First-principles data

rhombohedral In5As2Sb3 (R3m); DFT-r2SCAN; computed bandgap energy: 0.0 eV; vs experiment: InAs0.4Sb0.6 (alloy, F-43m): optical gap = 0.1 eV (298 K, approximate composition of gap minimum; may be raised by Moss-Burstein shift, optical absorption)
Zr2SSe3, freestanding sheet; DFT-r2SCAN; computed bandgap energy: 0.9 eV